Simulation summary

r2SCAN meta-GGA gives Cu8Se3O [F-43m, no. 216] (remark: doubtful: the cell and its end members may not have kept one structure) an energy of mixing from Cu2O and Cu2Se in the Pn-3m structure of 90.11 meV/atom.
BLYP gives Cu4SeO [P-43m, no. 215] (remark: doubtful: the cell and its end members may not have kept one structure) an energy of mixing from Cu2O and Cu2Se in the Pn-3m structure of 8.483 meV/atom.